Simulation summary

La4BBrCl4 [C2/m]; r2SCAN+rVV10; unscreened plasma energy of the conduction electrons: 1.95 eV; smallest eigenvalue of the unscreened plasma frequency tensor: 0.74 eV; first (lowest) plasmon energy: 10.78 eV; solar absorptance of an opaque sample: 75 %; visible transmittance T_vis at a film thickness of 10 nm: 70 %; hyperbolic spectral bandwidth Δ(ħω): 0.27 eV
Ti2NbRu3 [P4/mmm]; r2SCAN; unscreened plasma energy of the conduction electrons: 4.00 eV; smallest eigenvalue of the unscreened plasma frequency tensor: 2.80 eV; first (lowest) plasmon energy: 10.82 eV; solar absorptance of an opaque sample: 41 %; visible transmittance T_vis at a film thickness of 10 nm: 11 %; hyperbolic spectral bandwidth Δ(ħω): 0.00 eV
hafnium manganese germanide (Hf2Mn3Ge) [R-3m]; r2SCAN; unscreened plasma energy of the conduction electrons: 3.13 eV; first (lowest) plasmon energy: 18.34 eV; Q_LSP (−ε′/ε″) at 633 nm: 0.05; solar absorptance of an opaque sample: 44 %; visible transmittance T_vis at a film thickness of 10 nm: 25 %; average interband ε₂ between 800 and 2500 nm: 38
Mg3AgAu intermetallic [Pm-3m]; r2SCAN; unscreened plasma energy of the conduction electrons: 6.85 eV; first (lowest) plasmon energy: 8.30 eV; Q_LSP (−ε′/ε″) at 633 nm: 2.5; solar absorptance of an opaque sample: 17 %; visible transmittance T_vis at a film thickness of 10 nm: 32 %; average interband ε₂ between 800 and 2500 nm: 43
WIr [P4/mmm]; r2SCAN; unscreened plasma energy of the conduction electrons: 7.35 eV; smallest eigenvalue of the unscreened plasma frequency tensor: 6.76 eV; first (lowest) plasmon energy: 9.22 eV; solar absorptance of an opaque sample: 38 %; visible transmittance T_vis at a film thickness of 10 nm: 15 %; hyperbolic spectral bandwidth Δ(ħω): 0.00 eV
Y2Ag3 [I4/mmm]; r2SCAN; unscreened plasma energy of the conduction electrons: 4.29 eV; smallest eigenvalue of the unscreened plasma frequency tensor: 4.08 eV; first (lowest) plasmon energy: 11.02 eV; Q_LSP (−ε′/ε″) at 633 nm: 0.26; solar absorptance of an opaque sample: 45 %; visible transmittance T_vis at a film thickness of 10 nm: 38 %
Sr2AgIn8 intermetallic [P4/mmm]; r2SCAN; unscreened plasma energy of the conduction electrons: 5.53 eV; smallest eigenvalue of the unscreened plasma frequency tensor: 4.68 eV; first (lowest) plasmon energy: 11.25 eV; Q_LSP (−ε′/ε″) at 633 nm: 1.3; solar absorptance of an opaque sample: 21 %; visible transmittance T_vis at a film thickness of 10 nm: 22 %
CaPtAuAl2 [P4/nmm]; r2SCAN; unscreened plasma energy of the conduction electrons: 5.17 eV; smallest eigenvalue of the unscreened plasma frequency tensor: 4.10 eV; first (lowest) plasmon energy: 12.22 eV; Q_LSP (−ε′/ε″) at 633 nm: 1.2; solar absorptance of an opaque sample: 26 %; visible transmittance T_vis at a film thickness of 10 nm: 33 %
CaNiAl5 [P4/mmm]; r2SCAN; unscreened plasma energy of the conduction electrons: 5.13 eV; smallest eigenvalue of the unscreened plasma frequency tensor: 3.87 eV; first (lowest) plasmon energy: 15.28 eV; Q_LSP (−ε′/ε″) at 633 nm: 0.05; solar absorptance of an opaque sample: 39 %; visible transmittance T_vis at a film thickness of 10 nm: 17 %
yttrium magnesium zirconium nitride (Y2MgZrN) [P4/mmm]; r2SCAN; unscreened plasma energy of the conduction electrons: 3.30 eV; smallest eigenvalue of the unscreened plasma frequency tensor: 3.24 eV; first (lowest) plasmon energy: 11.94 eV; solar absorptance of an opaque sample: 52 %; visible transmittance T_vis at a film thickness of 10 nm: 28 %; hyperbolic spectral bandwidth Δ(ħω): 0.00 eV
Sc5Ag [P4/mmm]; r2SCAN; unscreened plasma energy of the conduction electrons: 2.91 eV; smallest eigenvalue of the unscreened plasma frequency tensor: 1.75 eV; first (lowest) plasmon energy: 12.59 eV; Q_LSP (−ε′/ε″) at 633 nm: 0.07; solar absorptance of an opaque sample: 47 %; visible transmittance T_vis at a film thickness of 10 nm: 33 %
TaNb6 [I4/mmm]; r2SCAN; unscreened plasma energy of the conduction electrons: 8.37 eV; smallest eigenvalue of the unscreened plasma frequency tensor: 8.07 eV; first (lowest) plasmon energy: 10.99 eV; Q_LSP (−ε′/ε″) at 633 nm: 0.12; solar absorptance of an opaque sample: 31 %; visible transmittance T_vis at a film thickness of 10 nm: 24 %
CaMg2Zn2In2 [R-3m]; r2SCAN; unscreened plasma energy of the conduction electrons: 4.39 eV; smallest eigenvalue of the unscreened plasma frequency tensor: 3.59 eV; first (lowest) plasmon energy: 11.34 eV; Q_LSP (−ε′/ε″) at 633 nm: 0.17; solar absorptance of an opaque sample: 38 %; visible transmittance T_vis at a film thickness of 10 nm: 17 %
cesium silver lead bromide (Cs3Ag2PbBr9) [P-3m1]; r2SCAN+rVV10; unscreened plasma energy of the conduction electrons: 1.81 eV; smallest eigenvalue of the unscreened plasma frequency tensor: 1.66 eV; first (lowest) plasmon energy: 1.64 eV; transparency window width above the plasmon energy: 0.00 eV; solar absorptance of an opaque sample: 76 %; visible transmittance T_vis at a film thickness of 10 nm: 88 %
MgIr5Al4 intermetallic [P4/mmm]; r2SCAN; unscreened plasma energy of the conduction electrons: 5.19 eV; smallest eigenvalue of the unscreened plasma frequency tensor: 4.84 eV; first (lowest) plasmon energy: 23.92 eV; solar absorptance of an opaque sample: 46 %; visible transmittance T_vis at a film thickness of 10 nm: 31 %; hyperbolic spectral bandwidth Δ(ħω): 0.00 eV
Mg2Pd4In3 intermetallic [P-3m1]; r2SCAN; unscreened plasma energy of the conduction electrons: 7.10 eV; smallest eigenvalue of the unscreened plasma frequency tensor: 6.55 eV; first (lowest) plasmon energy: 11.98 eV; Q_LSP (−ε′/ε″) at 633 nm: 0.55; solar absorptance of an opaque sample: 29 %; visible transmittance T_vis at a film thickness of 10 nm: 43 %
TiVMnFe intermetallic [F-43m]; r2SCAN; unscreened plasma energy of the conduction electrons: 5.24 eV; first (lowest) plasmon energy: 15.60 eV; solar absorptance of an opaque sample: 41 %; visible transmittance T_vis at a film thickness of 10 nm: 25 %; average interband ε₂ between 800 and 2500 nm: 35
Pd4PtBi [C2/m]; r2SCAN; unscreened plasma energy of the conduction electrons: 3.79 eV; smallest eigenvalue of the unscreened plasma frequency tensor: 3.36 eV; Q_LSP (−ε′/ε″) at 633 nm: 0.41; solar absorptance of an opaque sample: 33 %; visible transmittance T_vis at a film thickness of 10 nm: 20 %; average interband ε₂ between 800 and 2500 nm: 60
Er2Pd2In intermetallic [P4/mbm]; r2SCAN; unscreened plasma energy of the conduction electrons: 3.79 eV; smallest eigenvalue of the unscreened plasma frequency tensor: 3.36 eV; first (lowest) plasmon energy: 13.33 eV; Q_LSP (−ε′/ε″) at 633 nm: 0.23; solar absorptance of an opaque sample: 39 %; visible transmittance T_vis at a film thickness of 10 nm: 32 %
NiRh4Ga3 intermetallic [R-3m]; r2SCAN; unscreened plasma energy of the conduction electrons: 3.91 eV; smallest eigenvalue of the unscreened plasma frequency tensor: 3.53 eV; first (lowest) plasmon energy: 19.71 eV; solar absorptance of an opaque sample: 44 %; visible transmittance T_vis at a film thickness of 10 nm: 20 %; hyperbolic spectral bandwidth Δ(ħω): 0.00 eV
MgZn4Ga5 [C2/m]; r2SCAN; unscreened plasma energy of the conduction electrons: 5.42 eV; smallest eigenvalue of the unscreened plasma frequency tensor: 4.67 eV; first (lowest) plasmon energy: 13.23 eV; Q_LSP (−ε′/ε″) at 633 nm: 0.51; solar absorptance of an opaque sample: 25 %; visible transmittance T_vis at a film thickness of 10 nm: 9 %
Sr2RuPtIn4 intermetallic [Amm2]; r2SCAN; unscreened plasma energy of the conduction electrons: 3.85 eV; smallest eigenvalue of the unscreened plasma frequency tensor: 2.65 eV; first (lowest) plasmon energy: 11.81 eV; Q_LSP (−ε′/ε″) at 633 nm: 0.09; solar absorptance of an opaque sample: 42 %; visible transmittance T_vis at a film thickness of 10 nm: 32 %
ScMgZn [P-62m]; r2SCAN; unscreened plasma energy of the conduction electrons: 3.33 eV; smallest eigenvalue of the unscreened plasma frequency tensor: 2.44 eV; first (lowest) plasmon energy: 4.21 eV; transparency window width above the plasmon energy: 0.00 eV; Q_LSP (−ε′/ε″) at 633 nm: 0.68; solar absorptance of an opaque sample: 36 %
Ti4Co3Rh intermetallic [R-3m]; r2SCAN; unscreened plasma energy of the conduction electrons: 3.78 eV; first (lowest) plasmon energy: 15.19 eV; solar absorptance of an opaque sample: 47 %; visible transmittance T_vis at a film thickness of 10 nm: 20 %; hyperbolic spectral bandwidth Δ(ħω): 0.00 eV; average interband ε₂ between 800 and 2500 nm: 24
Ru2Al9 [P21/c]; r2SCAN; unscreened plasma energy of the conduction electrons: 3.34 eV; smallest eigenvalue of the unscreened plasma frequency tensor: 2.62 eV; first (lowest) plasmon energy: 17.80 eV; solar absorptance of an opaque sample: 45 %; visible transmittance T_vis at a film thickness of 10 nm: 21 %; hyperbolic spectral bandwidth Δ(ħω): 0.00 eV
HfTiPd4Al2 intermetallic [P-6m2]; r2SCAN; unscreened plasma energy of the conduction electrons: 4.10 eV; smallest eigenvalue of the unscreened plasma frequency tensor: 3.10 eV; first (lowest) plasmon energy: 13.59 eV; solar absorptance of an opaque sample: 48 %; visible transmittance T_vis at a film thickness of 10 nm: 27 %; hyperbolic spectral bandwidth Δ(ħω): 0.00 eV
Ni5Zn4Al intermetallic [P4/mmm]; r2SCAN; unscreened plasma energy of the conduction electrons: 5.94 eV; smallest eigenvalue of the unscreened plasma frequency tensor: 5.06 eV; first (lowest) plasmon energy: 15.50 eV; Q_LSP (−ε′/ε″) at 633 nm: 0.59; solar absorptance of an opaque sample: 37 %; visible transmittance T_vis at a film thickness of 10 nm: 37 %
Nb6CrGa intermetallic [Pm-3]; r2SCAN; unscreened plasma energy of the conduction electrons: 3.29 eV; first (lowest) plasmon energy: 19.89 eV; Q_LSP (−ε′/ε″) at 633 nm: 0.34; solar absorptance of an opaque sample: 33 %; visible transmittance T_vis at a film thickness of 10 nm: 15 %; average interband ε₂ between 800 and 2500 nm: 69
BiGe5Te4 [I4/mmm]; r2SCAN+rVV10; unscreened plasma energy of the conduction electrons: 3.73 eV; smallest eigenvalue of the unscreened plasma frequency tensor: 3.07 eV; first (lowest) plasmon energy: 5.70 eV; Q_LSP (−ε′/ε″) at 633 nm: 1.2; solar absorptance of an opaque sample: 19 %; visible transmittance T_vis at a film thickness of 10 nm: 10 %
CaIr2Ga9 intermetallic [P6/mmm]; r2SCAN; unscreened plasma energy of the conduction electrons: 3.14 eV; smallest eigenvalue of the unscreened plasma frequency tensor: 2.98 eV; first (lowest) plasmon energy: 14.80 eV; onset of interband transitions: 0.31 eV; solar absorptance of an opaque sample: 45 %; visible transmittance T_vis at a film thickness of 10 nm: 12 %
LaCuAuSi2 [I-4m2]; r2SCAN; unscreened plasma energy of the conduction electrons: 4.63 eV; smallest eigenvalue of the unscreened plasma frequency tensor: 4.50 eV; first (lowest) plasmon energy: 14.62 eV; onset of interband transitions: 0.37 eV; solar absorptance of an opaque sample: 47 %; visible transmittance T_vis at a film thickness of 10 nm: 26 %
Y5NiIr4 intermetallic [P4/mmm]; r2SCAN; unscreened plasma energy of the conduction electrons: 4.62 eV; smallest eigenvalue of the unscreened plasma frequency tensor: 4.10 eV; first (lowest) plasmon energy: 10.93 eV; Q_LSP (−ε′/ε″) at 633 nm: 0.70; solar absorptance of an opaque sample: 38 %; visible transmittance T_vis at a film thickness of 10 nm: 45 %